First-principles data

Within r²SCAN, AlGd$_2$Ge$_6$ [C2/m] is found to have a bulk modulus of 81 GPa.
The (001) surface of Ba8Ca8Mo7SeF56 [P1] was studied in r²SCAN+U (remark: may be polar), where its γ$_{surf}$ equals 0.4 J m⁻².
AgGaTeSe [I212121] was studied in derived from a search for surface states (r²SCAN) (remark: may differ on a face or cut of like energy), where its semi-local surface gap normalised to the bulk value, E$_g$,surf/E$_g$,bulk equals 100 %.
Ba$_3$Cd$_2$In$_3$ [Cmcm] was studied in r²SCAN+rVV10, where its volume equals 34 Å^3/atom.